formula & space group & theory & result \\
\hline
BaRu$_{2}$Sn$_{2}$ intermetallic & Fddd, No. 70 & DFT-r2SCAN & shear modulus μ 27 GPa; Young's modulus of elasticity 72 GPa \\
CsRbNa$_{4}$O$_{3}$ (cesium rubidium sodium oxide) & I4mm, No. 107 & DFT-HSE06 & calculated energy gap 3.4 eV \\